Simulation summary

Formula	Case	Method	Remark	Electric potential of the vacuum above relative to the vacuum below [V]
van der Waals bilayer of monolayer H-WTe2 on polar monolayer Ga2S3 in the α-In2Se3 structure	1×1 on 1×1 cells, the polar layer strained to fit, the polar layer's dipole towards H-WTe2, which lies on its fourfold side	HSE06-D3(BJ) on r2SCAN+rVV10 geometries	not checked against measurements	1.681